Computed values

- rhombohedral BC₆ in R3̄m, no. 166: r2SCAN D_calc 3.31 g/cm3, energy relative to competing phases 299 meV per atom, atomisation energy per atom 7.13 eV atom⁻¹, D(E_F) 0.10 per eV per atom
- hexagonal Y₂Ru₃Si (yttrium ruthenium silicide) in P6₃/mmc, no. 194: r2SCAN (remark: the magnetic order is undecided) magnetization M 0.32 μB per atom
- rhombohedral Cs₃AuSe₂ (cesium gold selenide) in R3̄c, no. 167: r2SCAN+rVV10 ΔE_f -1.12 eV atom⁻¹
- inverse Heusler RhFe₂Si: PBE calculated electronic band gap 0.00 eV
- rhombohedral Hg₃S₂I₂ in R3̄m, no. 166: HSE06 calculated minimum vertical gap between the valence and conduction bands 2.91 eV
- monoclinic Eu₂HBO₃ in C2/m, no. 12: r2SCAN+rVV10 ΔE_f -2.50 eV atom⁻¹
- beta-K₂Te₂: r2SCAN+rVV10 D_calc 3.41 g/cm3, energy relative to competing phases 17 meV per atom, atomisation energy per atom 2.71 eV atom⁻¹
- tetragonal LaCu₄Be₂ intermetallic in I4/mmm, no. 139: r2SCAN ΔE_f -0.01 eV atom⁻¹
- VO2Br in Cm: r2SCAN+rVV10 D_calc 3.77 g/cm3, energy relative to competing phases 168 meV per atom, atomisation energy per atom 4.88 eV atom⁻¹
- hexagonal SrHgCd intermetallic in P6̄m2, no. 187: r2SCAN cell volume per atom 29.0 A^3/atom
- cubic CsPb intermetallic in Pm3̄m, no. 221: PBE magnetization M 0.00 μB per atom
- monoclinic HgPb₂O₂Cl₂ in C2/m, no. 12: HSE06 magnetization M 0.00 μB per atom